Relaxed structures from a DFT study of Si on P's site at the Ga core of the Lomer edge dislocation in GaP (F-43m)

They can include metastable forms and reference structures, such as a clean host or a free molecule. Learned potentials proposed many of the starting structures, and made any amorphous part.

The defect in the dipole's cell (Ga280P279Si, charge +1), relaxed in r2SCAN:
560
Lattice="19.1433 -19.3605 -1.9294 19.1434 19.3605 1.9258 0 0 15.4207" pbc="T T T"
Ga 19.151 -17.305 -0.002
P 17.353 -15.867 -0.002
P 21.165 -15.92 -0.001
Ga 19.645 -11.77 0
Ga 23.478 -11.801 0.004
Ga 15.901 -11.667 0
Ga 12.142 -11.503 -0.001
P 21.583 -10.386 0
P 25.476 -10.45 0.003
P 14.072 -10.256 -0.001
P 17.813 -10.333 0
P 10.205 -10.249 0
Ga 8.292 -6.408 -0.001
Ga 12.117 -6.412 -0.001
Ga 15.874 -6.312 0
Ga 19.604 -6.232 0
Ga 23.457 -6.213 -0.001
Ga 27.382 -6.13 -0.002
Ga 31.32 -6.13 -0.003
P 10.206 -5.155 0
P 6.458 -5.015 -0.001
P 13.956 -5.024 0.001
P 17.67 -4.854 0.002
P 21.477 -4.834 -0.001
P 25.361 -4.775 -0.002
P 33.341 -4.775 -0.003
P 29.351 -4.66 -0.003
Ga 8.978 -1.162 -0.014
Ga 11.414 -1.192 -0.02
Ga 15.193 -0.868 0.032
Ga 5.28 -0.807 0.01
Ga 1.439 -0.723 0.002
Ga 18.991 -0.733 0.002
Ga 22.854 -0.677 -0.001
Ga 35.853 -0.674 -0.003
Ga 26.792 -0.578 -0.002
Ga 31.911 -0.577 -0.003
P 13.094 0.432 0.077
P 18.775 -18.649 1.926
Ga 21.385 -14.553 1.926
Ga 17.574 -14.507 1.926
P 23.397 -13.203 1.926
P 19.534 -13.138 1.926
P 15.83 -12.992 1.926
Ga 10.204 -8.959 1.927
Ga 14.064 -8.965 1.927
Ga 17.82 -8.996 1.928
Ga 21.597 -9 1.928
Ga 25.481 -9.021 1.931
P 8.272 -7.696 1.928
P 12.138 -7.699 1.927
P 15.944 -7.624 1.928
P 19.691 -7.595 1.929
P 23.529 -7.614 1.927
P 27.418 -7.567 1.926
Ga 10.204 -3.87 1.924
Ga 6.575 -3.705 1.923
Ga 13.833 -3.716 1.926
Ga 17.496 -3.51 1.937
Ga 21.303 -3.461 1.927
Ga 25.234 -3.377 1.926
Ga 33.471 -3.376 1.925
Ga 29.353 -3.227 1.925
P 8.451 -2.411 1.917
P 11.962 -2.415 1.922
P 4.898 -2.137 1.935
P 19.303 -2.076 1.931
P 23.157 -2.038 1.927
P 35.546 -2.036 1.925
P 27.158 -1.93 1.925
P 31.544 -1.93 1.925
Ga 7.817 1.822 1.924
Ga 3.857 2.006 1.927
Ga 16.56 2.006 1.933
Ga 20.407 2.056 1.927
Ga 24.183 2.118 1.926
Ga 34.517 2.118 1.924
Ga 27.701 2.576 1.925
Ga 30.998 2.576 1.925
P 5.964 3.33 1.93
P 14.454 3.331 1.939
P 18.391 3.441 1.928
P 22.202 3.494 1.927
P 25.76 3.775 1.925
P 32.939 3.774 1.925
P 29.349 4.123 1.925
Ga 8.25 7.435 1.948
Ga 12.155 7.425 1.937
Ga 16.072 7.564 1.932
Ga 19.908 7.594 1.928
Ga 23.653 7.696 1.926
Ga 27.411 7.858 1.926
P 10.205 8.877 1.928
P 14.071 8.908 1.93
P 17.97 8.975 1.928
P 21.741 9.03 1.926
P 25.481 9.106 1.926
Ga 16.103 13.15 1.927
Ga 19.959 13.138 1.926
Ga 23.684 13.057 1.925
P 18.081 14.53 1.926
P 21.892 14.518 1.926
P 15.529 -2.166 1.96
Ga 12.584 1.858 1.952
P 10.214 2.973 1.955
Ga 19.158 -17.303 3.853
P 17.357 -15.868 3.853
P 21.173 -15.92 3.853
Ga 19.649 -11.771 3.853
Ga 23.487 -11.807 3.852
Ga 15.902 -11.668 3.854
Ga 12.142 -11.503 3.854
P 25.489 -10.461 3.852
P 21.589 -10.392 3.852
P 14.072 -10.257 3.854
P 17.815 -10.335 3.854
P 10.205 -10.249 3.854
Ga 8.294 -6.405 3.854
Ga 12.114 -6.409 3.854
Ga 15.868 -6.308 3.854
Ga 19.601 -6.23 3.857
Ga 23.453 -6.209 3.853
Ga 27.382 -6.129 3.853
Ga 31.32 -6.129 3.852
P 10.205 -5.148 3.853
P 6.46 -5.013 3.852
P 13.951 -5.02 3.855
P 17.667 -4.854 3.863
P 21.474 -4.832 3.854
P 25.36 -4.775 3.853
P 33.342 -4.774 3.853
P 29.351 -4.659 3.852
Ga 8.989 -1.182 3.853
Ga 11.412 -1.181 3.854
Ga 5.306 -0.794 3.856
Ga 15.102 -0.792 3.861
Ga 1.453 -0.718 3.855
Ga 18.962 -0.721 3.855
Ga 22.842 -0.674 3.853
Ga 35.86 -0.673 3.852
Ga 26.788 -0.577 3.853
Ga 31.914 -0.576 3.852
P 7.411 0.514 3.857
P 12.995 0.513 3.858
P 3.504 0.664 3.856
P 16.907 0.661 3.857
P 20.78 0.71 3.854
P 24.663 0.785 3.854
P 34.037 0.785 3.852
P 28.229 1.296 3.852
P 30.469 1.295 3.852
Ga 10.214 4.449 3.87
Ga 6.141 4.715 3.857
Ga 14.272 4.724 3.865
Ga 18.171 4.811 3.856
Ga 21.981 4.855 3.854
Ga 25.66 5.096 3.853
Ga 33.037 5.095 3.852
Ga 29.349 5.369 3.852
P 8.244 5.963 3.855
P 12.171 5.969 3.857
P 16.16 6.162 3.856
P 20.021 6.224 3.854
P 23.724 6.371 3.853
P 27.417 6.576 3.853
P 31.28 6.576 3.852
Ga 10.207 10.325 3.856
Ga 14.075 10.339 3.857
Ga 17.961 10.365 3.855
Ga 21.736 10.37 3.854
Ga 25.49 10.399 3.853
P 16.027 11.748 3.855
P 23.612 11.742 3.853
P 12.139 11.794 3.855
P 19.867 11.771 3.854
Ga 18.26 15.904 3.854
Ga 22.076 15.87 3.857
P 20.258 17.29 3.855
P 18.775 -18.649 5.78
Ga 21.385 -14.553 5.779
Ga 17.574 -14.507 5.78
P 23.397 -13.203 5.779
P 19.534 -13.139 5.78
P 15.83 -12.992 5.781
Ga 10.203 -8.959 5.781
Ga 14.062 -8.964 5.781
Ga 17.818 -8.995 5.78
Ga 21.597 -9.002 5.778
Ga 25.48 -9.02 5.773
P 8.272 -7.694 5.782
P 12.136 -7.698 5.781
P 15.941 -7.623 5.781
P 19.691 -7.598 5.78
P 23.528 -7.614 5.777
P 27.417 -7.567 5.779
Ga 10.205 -3.871 5.782
Ga 6.574 -3.71 5.782
Ga 13.834 -3.713 5.782
Ga 17.474 -3.488 5.781
Ga 21.295 -3.457 5.781
Ga 25.23 -3.376 5.78
Ga 33.473 -3.375 5.78
Ga 29.352 -3.226 5.78
P 8.448 -2.419 5.782
P 11.963 -2.418 5.782
P 4.908 -2.13 5.783
P 15.501 -2.133 5.782
P 19.293 -2.07 5.781
P 23.151 -2.036 5.781
P 35.549 -2.035 5.779
P 27.156 -1.929 5.78
P 31.545 -1.93 5.78
Ga 7.844 1.833 5.782
Ga 12.556 1.838 5.782
Ga 3.871 2.011 5.782
Ga 16.539 2.014 5.781
Ga 20.398 2.058 5.781
Ga 24.179 2.119 5.781
Ga 34.52 2.119 5.779
Ga 27.7 2.576 5.78
Ga 30.998 2.576 5.78
P 10.206 2.978 5.783
P 5.978 3.33 5.782
P 14.431 3.328 5.782
P 18.382 3.441 5.781
P 22.198 3.493 5.781
P 25.758 3.774 5.78
P 32.94 3.773 5.78
P 29.349 4.123 5.78
Ga 8.266 7.413 5.781
Ga 12.15 7.42 5.782
Ga 16.07 7.561 5.782
Ga 19.907 7.593 5.781
Ga 23.652 7.696 5.781
Ga 27.411 7.858 5.78
P 10.206 8.877 5.782
P 14.068 8.904 5.782
P 17.968 8.974 5.781
P 21.741 9.029 5.781
P 25.481 9.106 5.781
Ga 19.96 13.138 5.782
Ga 23.687 13.058 5.78
Ga 16.105 13.152 5.782
P 18.083 14.532 5.782
P 21.893 14.518 5.783
Ga 19.151 -17.305 7.708
P 17.353 -15.867 7.708
P 21.165 -15.92 7.706
Ga 19.645 -11.77 7.705
Ga 23.478 -11.801 7.7
Ga 15.9 -11.667 7.708
Ga 12.141 -11.503 7.708
P 21.583 -10.387 7.705
P 25.475 -10.448 7.7
P 14.071 -10.256 7.708
P 17.812 -10.334 7.707
P 10.204 -10.249 7.709
Ga 8.293 -6.406 7.71
Ga 12.113 -6.41 7.709
Ga 15.868 -6.309 7.708
Ga 19.601 -6.231 7.704
Ga 23.455 -6.212 7.705
Ga 27.381 -6.13 7.706
Ga 31.32 -6.13 7.707
P 10.205 -5.148 7.711
P 6.459 -5.014 7.712
P 13.951 -5.021 7.708
P 17.667 -4.854 7.699
P 21.475 -4.834 7.706
P 25.359 -4.775 7.707
P 33.341 -4.775 7.707
P 29.35 -4.66 7.707
Ga 8.989 -1.182 7.711
Ga 11.411 -1.181 7.71
Ga 5.306 -0.794 7.709
Ga 15.102 -0.792 7.702
Ga 1.453 -0.718 7.71
Ga 18.961 -0.721 7.707
Ga 22.842 -0.674 7.708
Ga 35.86 -0.672 7.707
Ga 26.787 -0.577 7.708
Ga 31.914 -0.576 7.707
P 7.411 0.514 7.707
P 12.995 0.513 7.706
P 3.504 0.664 7.709
P 16.907 0.661 7.705
P 20.78 0.71 7.707
P 24.662 0.785 7.708
P 34.037 0.785 7.706
P 28.229 1.296 7.707
P 30.469 1.295 7.707
Ga 10.213 4.45 7.695
Ga 6.141 4.715 7.707
Ga 14.271 4.724 7.698
Ga 18.17 4.811 7.706
Ga 21.981 4.855 7.708
Ga 25.66 5.096 7.707
Ga 33.037 5.095 7.707
Ga 29.349 5.369 7.707
P 8.244 5.964 7.707
P 12.171 5.969 7.707
P 16.159 6.162 7.708
P 20.021 6.224 7.708
P 23.724 6.37 7.708
P 27.417 6.576 7.708
P 31.28 6.576 7.707
Ga 10.207 10.325 7.707
Ga 14.075 10.339 7.707
Ga 17.96 10.364 7.708
Ga 21.737 10.37 7.707
Ga 25.491 10.4 7.708
P 16.027 11.747 7.708
P 23.613 11.744 7.708
P 12.139 11.793 7.709
P 19.866 11.77 7.708
Ga 18.264 15.906 7.709
Ga 22.082 15.875 7.709
P 20.263 17.293 7.709
P 18.763 -18.652 9.634
Ga 21.365 -14.553 9.633
Ga 17.566 -14.507 9.635
P 23.371 -13.191 9.63
P 19.522 -13.134 9.634
P 15.825 -12.99 9.636
Ga 10.204 -8.959 9.637
Ga 14.063 -8.965 9.636
Ga 17.82 -8.997 9.635
Ga 21.596 -9.001 9.633
Ga 25.48 -9.022 9.632
Ga 29.348 -9.036 9.633
P 8.271 -7.697 9.637
P 12.138 -7.699 9.636
P 15.944 -7.624 9.635
P 19.69 -7.595 9.633
P 23.528 -7.615 9.634
P 27.416 -7.568 9.634
Ga 10.203 -3.87 9.64
Ga 6.575 -3.705 9.64
Ga 13.833 -3.717 9.637
Ga 17.496 -3.51 9.625
Ga 21.303 -3.462 9.633
Ga 25.233 -3.378 9.634
Ga 33.471 -3.376 9.634
Ga 29.352 -3.227 9.634
P 8.45 -2.411 9.646
P 11.963 -2.416 9.642
P 15.528 -2.166 9.603
P 4.898 -2.137 9.63
P 19.303 -2.077 9.63
P 23.157 -2.038 9.634
P 35.545 -2.037 9.633
P 27.158 -1.931 9.634
P 31.544 -1.93 9.634
Ga 7.818 1.823 9.64
Ga 12.583 1.859 9.613
Ga 3.857 2.006 9.637
Ga 16.559 2.006 9.63
Ga 20.406 2.056 9.635
Ga 24.183 2.118 9.636
Ga 34.517 2.118 9.634
Ga 27.7 2.576 9.635
Ga 30.998 2.576 9.635
P 10.212 2.975 9.611
P 5.964 3.33 9.633
P 14.453 3.331 9.624
P 18.39 3.441 9.634
P 22.202 3.494 9.635
P 25.759 3.775 9.635
P 32.938 3.774 9.635
P 29.349 4.123 9.635
Ga 8.248 7.437 9.613
Ga 12.154 7.425 9.626
Ga 16.072 7.564 9.631
Ga 19.909 7.595 9.634
Ga 23.653 7.696 9.635
Ga 27.411 7.858 9.635
P 10.204 8.878 9.635
P 14.07 8.907 9.633
P 17.97 8.975 9.635
P 21.742 9.03 9.635
P 25.482 9.107 9.635
Ga 16.103 13.15 9.636
Ga 19.959 13.137 9.635
Ga 23.686 13.057 9.637
P 18.082 14.53 9.636
P 21.892 14.517 9.634
Ga 15.192 -0.867 11.531
P 13.091 0.433 11.487
Ga 10.192 4.507 11.465
Ga 14.279 4.73 11.523
Ga 19.126 -17.308 11.563
P 17.337 -15.865 11.563
P 21.119 -15.912 11.563
Ga 19.644 -11.771 11.563
Ga 23.476 -11.803 11.563
Ga 15.9 -11.667 11.564
Ga 12.141 -11.503 11.564
P 25.476 -10.453 11.562
P 21.582 -10.387 11.563
P 14.071 -10.256 11.564
P 17.812 -10.333 11.563
P 10.204 -10.249 11.565
Ga 8.292 -6.408 11.565
Ga 12.117 -6.412 11.564
Ga 15.874 -6.313 11.563
Ga 19.604 -6.232 11.562
Ga 23.456 -6.213 11.562
Ga 27.382 -6.13 11.562
Ga 31.32 -6.13 11.562
P 10.206 -5.155 11.563
P 6.458 -5.015 11.566
P 13.957 -5.025 11.562
P 17.67 -4.855 11.56
P 21.477 -4.835 11.562
P 25.36 -4.776 11.562
P 33.341 -4.775 11.562
P 29.35 -4.661 11.562
Ga 8.978 -1.162 11.577
Ga 11.413 -1.193 11.583
Ga 5.28 -0.807 11.555
Ga 1.439 -0.723 11.563
Ga 18.991 -0.734 11.559
Ga 22.854 -0.678 11.562
Ga 35.853 -0.674 11.561
Ga 26.792 -0.578 11.562
Ga 31.911 -0.577 11.562
P 7.356 0.5 11.559
P 16.944 0.648 11.552
P 3.479 0.655 11.561
P 20.799 0.707 11.56
P 24.671 0.784 11.562
P 34.031 0.784 11.561
P 28.231 1.296 11.562
P 30.469 1.295 11.562
Ga 6.095 4.718 11.554
Ga 18.178 4.812 11.556
Ga 21.985 4.855 11.562
Ga 25.661 5.096 11.562
Ga 33.034 5.095 11.562
Ga 29.348 5.37 11.562
P 8.19 5.997 11.551
P 12.171 5.975 11.552
P 16.164 6.167 11.561
P 20.025 6.227 11.562
P 23.726 6.372 11.562
P 27.417 6.577 11.563
P 31.278 6.577 11.562
Ga 14.072 10.335 11.564
Ga 17.959 10.363 11.564
Ga 21.735 10.369 11.563
Ga 25.489 10.399 11.563
P 16.024 11.745 11.565
P 23.611 11.742 11.564
P 12.137 11.792 11.564
P 19.865 11.77 11.564
Ga 18.26 15.904 11.563
Ga 22.076 15.87 11.56
P 20.257 17.29 11.561
P 18.763 -18.652 13.493
Ga 21.366 -14.554 13.493
Ga 17.566 -14.507 13.492
P 23.371 -13.19 13.495
P 19.523 -13.134 13.493
P 15.825 -12.99 13.492
Ga 10.204 -8.959 13.492
Ga 14.064 -8.965 13.492
Ga 17.82 -8.996 13.492
Ga 21.597 -9.001 13.492
Ga 25.48 -9.023 13.493
P 8.271 -7.697 13.493
P 12.139 -7.7 13.492
P 15.945 -7.623 13.492
P 19.691 -7.595 13.491
P 23.529 -7.615 13.491
P 27.417 -7.568 13.49
Ga 10.203 -3.881 13.492
Ga 6.569 -3.707 13.492
Ga 13.848 -3.726 13.492
Ga 17.499 -3.51 13.491
Ga 21.306 -3.464 13.491
Ga 25.235 -3.378 13.49
Ga 33.47 -3.376 13.49
Ga 29.353 -3.228 13.49
P 8.452 -2.421 13.492
P 11.971 -2.435 13.492
P 15.532 -2.161 13.492
P 4.898 -2.134 13.493
P 19.307 -2.078 13.491
P 23.159 -2.039 13.491
P 35.544 -2.037 13.49
P 27.159 -1.931 13.49
P 31.543 -1.93 13.49
Ga 13.315 1.51 13.492
Ga 7.634 1.825 13.493
Ga 3.785 2 13.492
Ga 16.676 1.985 13.491
Ga 20.441 2.05 13.491
Ga 24.195 2.117 13.491
Ga 34.507 2.117 13.489
Ga 27.704 2.576 13.49
Ga 30.996 2.576 13.49
P 5.829 3.357 13.492
Si 9.562 3.367 13.494
P 14.597 3.394 13.492
P 18.45 3.457 13.492
P 22.222 3.498 13.491
P 25.766 3.776 13.491
P 32.934 3.776 13.49
P 29.35 4.124 13.49
Ga 8.249 7.432 13.491
Ga 12.141 7.416 13.492
Ga 16.066 7.562 13.492
Ga 19.906 7.593 13.491
Ga 23.651 7.696 13.491
Ga 27.41 7.858 13.491
P 10.201 8.876 13.492
P 14.062 8.9 13.492
P 17.966 8.972 13.492
P 21.739 9.029 13.491
P 25.481 9.106 13.491
Ga 16.103 13.15 13.492
Ga 19.959 13.138 13.491
Ga 23.684 13.057 13.491
P 18.081 14.53 13.491
P 21.891 14.518 13.491
P 7.355 0.499 15.426
P 16.945 0.649 15.43
P 3.479 0.656 15.425
P 20.799 0.708 15.422
P 24.671 0.784 15.42
P 34.031 0.784 15.418
P 28.231 1.296 15.418
P 30.469 1.296 15.418
Ga 6.095 4.717 15.43
Ga 18.179 4.812 15.427
Ga 21.985 4.855 15.42
Ga 25.662 5.096 15.419
Ga 33.034 5.096 15.418
Ga 29.348 5.37 15.418
P 8.193 5.992 15.429
P 12.173 5.976 15.432
P 16.165 6.167 15.423
P 20.026 6.227 15.421
P 23.726 6.372 15.419
P 27.417 6.577 15.419
P 31.278 6.577 15.418
Ga 10.205 10.325 15.421
Ga 14.072 10.336 15.42
Ga 17.959 10.363 15.42
Ga 21.735 10.369 15.419
Ga 25.489 10.399 15.419
P 16.024 11.745 15.419
P 23.61 11.742 15.419
P 12.138 11.792 15.419
P 19.865 11.77 15.419
Ga 18.259 15.904 15.419
Ga 22.077 15.872 15.419
P 20.256 17.289 15.419
Ga 10.2 4.502 15.522
Ga 14.281 4.73 15.461
